1. ZnGaInO₄, recoiling O atom, layered, ordered Ga/Zn sites, lattice constants b < a < c, 2 Ga + 2 Zn neighbours, 182 atoms, T = 0 K, PKA direction [0.73 1 0.09], 38° from the nearest bond direction, impact parameter 0.5 Å on the O atom 3.2 Å along the path, single run with E_PKA = 15.7 eV: PBEsol on r²SCAN geometries (remark: not checked against measurements; may be off, as a trajectory didn't conserve energy well; may depend on the k-points and the cell's size) potential energy over the perfect crystal's (at the trajectory's highest frame) 10.56 eV